Simulation summary

Task: estimate the DFT-r2SCAN result for Zr2AuGa (P4/mmm).
Answer: computed bandgap energy 0.00 eV

Task: estimate the DFT-PBEsol result for ordered In<sub>0.4</sub>Al<sub>0.2</sub>Ga<sub>0.4</sub>P<sub>0.8</sub>As<sub>0.2</sub> (Cm) (remark: doubtful).
Answer: ε(0) 13.5